Computed values

compound, space group, system, functional, remark, maximum zone-center phonon frequency (no LO-TO splitting) [cm-1]
tetragonal VGaO4, "I-4, tetragonal", -, DFT (PBEsol), without LO-TO splitting, 985
hexagonal Al2SrP2, "P63/mmc, hexagonal", -, DFT (r2SCAN), without LO-TO splitting, 443
monoclinic GaScAg2Se2Te2, "C2, monoclinic", -, DFT (PBEsol), without LO-TO splitting, 281
V5Os, Cmmm, -, DFT (PBEsol), without LO-TO splitting, 317
rhombohedral As2S2Se, "R3m, rhombohedral", -, MACE-MPA-0+D3(BJ) (machine-learned potential), without LO-TO splitting, 327
monoclinic Sn5PbS6, "C2/m, monoclinic", -, PET-MAD-S 1.6 (machine-learned potential), without LO-TO splitting, 221
monoclinic TiHfCa2Sb4, "P2/m, monoclinic", -, DFT (r2SCAN), without LO-TO splitting, 212
monoclinic TiHf2SSe5, "Cm, monoclinic", under an applied pressure of 1.5 GPa, rVV10, without LO-TO splitting, 288
trigonal Cd5ZnS2Te4, "P3m1, trigonal", -, DFT (PBEsol), without LO-TO splitting, 302
monoclinic Cs2CN2, "C2/m, monoclinic", -, DFT (r2SCAN), without LO-TO splitting, 2009
cubic ZnNaCs2F6, "Fm-3m, cubic", under an applied pressure of 8 GPa, SevenNet-l3i5 (machine-learned potential), without LO-TO splitting, 431
tetragonal CuRh2Nb, "P4/mmm, tetragonal", -, DFT (PBEsol), without LO-TO splitting, 232